With PBEsol, we obtain for randomly distributed substitutional Si on Al sites in rhodium aluminide (space group Pm-3m, No. 221) (11.8 defects per 100 lattice sites, i.e. 24% of the Al sublattice) (remark: a cell changed shape, which a film might not allow) an atomic RMSD from ideal lattice sites of 0.06 angstrom and a max. principal strain vs. ideal crystal of equal volume, any cell, ±2 % points of 5.0 %.
With PBEsol, we obtain for randomly placed Zr atoms on Mo sites in Mo (space group Im-3m) (6.0 per 100 lattice sites) an atomic RMSD from ideal lattice sites of 0.04 angstrom and a max. principal strain vs. ideal crystal of equal volume, any cell, ±2 % points of 0.1 %.
With PBEsol, we obtain for randomly distributed substitutional Ga on Al sites in scandium trialuminide (space group Pm-3m, No. 221) (25.0 defects per 100 lattice sites, i.e. 33% of the Al sublattice) an atomic RMSD from ideal lattice sites of 0.03 angstrom and a max. principal strain vs. ideal crystal of equal volume, any cell, ±2 % points of 0.1 %.
With PBEsol, we obtain for randomly distributed substitutional Pt on Ir sites in iridium (space group Fm-3m, No. 225) (N_defects/N_sites = 5.8/100) an atomic RMSD from ideal lattice sites of 0.02 angstrom and a max. principal strain vs. ideal crystal of equal volume, any cell, ±2 % points of 0.1 %.
With PBEsol, we obtain for randomly placed As atoms on Ru sites in Ru (space group P63/mmc) (3.1 per 100 lattice sites) an atomic RMSD from ideal lattice sites of 0.03 angstrom and a max. principal strain vs. ideal crystal of equal volume, any cell, ±2 % points of 0.2 %.
With PBEsol, we obtain for site-exchange disorder in zirconium trialuminide (space group Pm-3m, No. 221) (long-range atomic order 0.00, ordered limit 1, random limit 0) (remark: the lattice partly rebuilt itself on relaxing; a cell changed shape, which a film might not allow) an atomic RMSD from ideal lattice sites of 0.59 angstrom and a max. principal strain vs. ideal crystal of equal volume, any cell, ±2 % points of 26.0 %.
With PBEsol, we obtain for oxygen atoms inserted at random interstitial positions in titanium disilicide (space group Cmcm, No. 63) (3.0 per 100 lattice sites, begun on the site that a later DFT search found) an atomic RMSD from ideal lattice sites of 0.09 angstrom, a max. principal strain vs. ideal crystal of equal volume, any cell, ±2 % points of 0.4 %, an average number of Si neighbors per interstitial atom of 2.1 and an average number of Ti neighbors per interstitial atom of 1.9.